Calculated properties

According to r2SCAN meta-GGA, a Ga atom (neighbours O at 1.93, 1.94, 1.97 and 2.03 Å; H at 1.58 Å; nearest metal Ga at 2.73 Å; 1.58 Å from the defect) at an O vacancy holding two H (charge 0; as two H on metals; the missing O was bonded to 3 Ga; nearest metals Ga at 2.0 Å, Ga at 2.0 Å, Ga at 2.5 Å, Ga at 3.2 Å and Ga at 3.6 Å) in amorphous In-Ga-O with In:Ga = 1:5 (remark: not checked against measurements; a learned potential made the glass; with the core hole its sign may differ) has a ΔEB(Ga 1s, initial state) with respect to the pristine-film Ga average of -0.18 eV and an initial-state Ga 1s core-level shift (CLS) from the same atom's binding energy in the pristine structure of -0.23 eV. At the ωB97X-D3(BJ) level, gaseous Ni(CO)2⁺ (doublet, cation of: dicarbonylnickel) shows a net Hirshfeld charge on the Ni atom of 0.45 e, a sum of the C and O Hirshfeld charges in each carbonyl ligand of 0.28 e, a Hirshfeld spin population on the Ni atom of 0.98 and a Hirshfeld spin per CO of 0.01. According to r²SCAN+rVV10 + transition-state theory with a kT/h prefactor, a regular Al-O bond near the interface of amorphous Al2O3 on amorphous InGaZnO4 (0.3 Å into the amorphous InGaZnO4 from interface 1, total charge 0, reaction: among the atoms of Al-O + HF, a step that breaks In-O, In-O, In-O, In-O, In-O, O-Al and O-H and forms In-F, In-O, In-O, In-O, In-O, O-Al and O-H) (remark: one path at one site in one model; a more direct path may be much lower; may include a change elsewhere in the stack; not checked against measurements) has a base-10 logarithm of the zero-point-corrected forward rate in s⁻¹ at 125 °C of -8.8, a base-10 logarithm of the zero-point-corrected forward rate in s⁻¹ at 400 °C of 0.3, a log10(k_reverse [s⁻¹]) at 125 °C, incl. ZPE of -6.3 and a log10(k_reverse [s⁻¹]) at 400 °C, incl. ZPE of 1.8. According to r2SCAN meta-GGA, the point defect Rh_Cu in fcc Cu (remark: the same calculation in PBEsol missed its lab check) has a V_rel of 3.0 Å³, a biaxial strain coefficient of the formation energy, (111) plane, tensile strain positive of -40 meV/% and a dE_f/dε (uniaxial stress ∥ [100], tensile ε > 0) of -5 meV/%. According to HSE06 hybrid DFT, the point defect Re_Hf in monoclinic HfO2 (net spin moment: 0 μB for charge -3, 1 μB for charge -4, metastable defect configuration for charge -3) (remark: one charge is never the lowest (negative U); a lower electronic state was found; the host also self-traps holes; such energies were too low in their lab check) has a vertical emission energy for radiative capture of a hole by the defect in charge state -4 of 3.32 eV and a vertical excitation energy from the VBM to the defect level, initial charge state -3 of 5.33 eV. According to ωB97M-V//ωB97X-D3(BJ), gaseous Ta(O)Me3 (name: trimethyloxotantalum) has a Ta 5d weight in the excess-electron MO of the relaxed anion of 73 %, a H 1s weight in the excess-electron MO of the relaxed anion of 8 %, a Ta 6s weight in the excess-electron MO of the relaxed anion of 7 %, a C 2p weight in the excess-electron MO of the relaxed anion of 4 %, a contribution from outside the free atoms' occupied shells to the extra electron's orbital in the optimised anion of 5 % and an RMS orbital radius of the additional electron in the relaxed negative ion of 1.8 Å. According to r²SCAN+rVV10, RuCp2 adsorbed on a free monolayer of MoS2, with one top S in 16 missing (associative (non-dissociative) adsorption at 0.72 nm⁻²) (remark: the gap nearly closes, so it's sensitive to the cell and method) has a Bader charge on the adsorbate (net, positive for electron loss) of 0.01 e and an adsorption-induced vacuum level shift of -0.22 eV. According to ωB97X-D3(BJ), gaseous ScCl3(OMe2)⁻ (doublet, anion of: trichloro(dimethyl ether)scandium) has a net Hirshfeld charge on the Sc atom of 0.16 e, a Hirshfeld q_min(Cl) of -0.42 e, a maximum Cl partial atomic charge (Hirshfeld) of -0.41 e, a Hirshfeld charge on the dimethyl ether ligand of 0.08 e, a Hirshfeld spin population on the Sc atom of 0.88 and a Hirshfeld atomic spin population of each Cl of 0.02. According to r2SCAN meta-GGA, the chlorine-decorated oxygen vacancy close to the a-Al2O3/bixbyite-In2O3(001) interface (0.0 Å inside the bixbyite In2O3 layer, measured from interface 1) (remark: one site in one model; includes a wider rearrangement of the stack; not checked against measurements) has a binding energy Eb referenced to an isolated Cl atom, positive for a bound state, with the defect charge unchanged at +1 of 5.07 eV, a Cl binding energy Eb (vs. free atom, EF at the bixbyite In2O3 VBM, positive = bound) of 3.32 eV, a BE w.r.t. free Cl atom (positive = bound, midgap EF in bixbyite In2O3) of 4.15 eV and a Cl binding energy Eb (free-atom reference, positive if bound, EF at the bixbyite In2O3 CBM) of 4.61 eV. According to harmonic transition-state theory on r²SCAN+rVV10//rev-vdW-DF2, the reaction CHNH* → CNH* + H* on Al-terminated γ-TiAl(110) (remark: the same calculation in rev-vdW-DF2 missed its lab check on barriers; the slab's lower magnetic state isn't used) has a log10 kf(200 °C) in s⁻¹ of 11.3, a log10 kf(300 °C) in s⁻¹ of 11.7, a log10 kf(400 °C) in s⁻¹ of 11.9 and a log10 of the reverse rate constant in s⁻¹ at 300 °C, per site at unit coverages of 7.3. According to HSE06 ΔSCF on r²SCAN+rVV10 geometries, a C atom (in C4H9Cl2HfO; bonded to 3 H and C; one of 3 alike) of the adsorbed product of the step O-HfCl3* + tBuOH → O-HfCl2(OtBu)* + HCl (earlier: HfCl4 binds at O-H and loses Cl as HCl) on hydroxylated α-cristobalite SiO2(101) (single silanols, 4.9 OH/nm²) (adsorbed at a surface density of 0.61 × 10¹⁴ per cm²) (remark: its lab check passed, but had no case like this; the product may have lower forms) has a C 1s core-electron binding energy (CEBE) from the adsorbate-free substrate's vacuum level on a scale anchored to one measured line of 290.11 eV. At the ωB97M(2)//PBE0-D3(BJ) level, the gas-phase reaction Si(SiH3)F3 → Si(SiH3)F2 + F shows an enthalpy of bond dissociation at 298 K of 661.5 kJ/mol.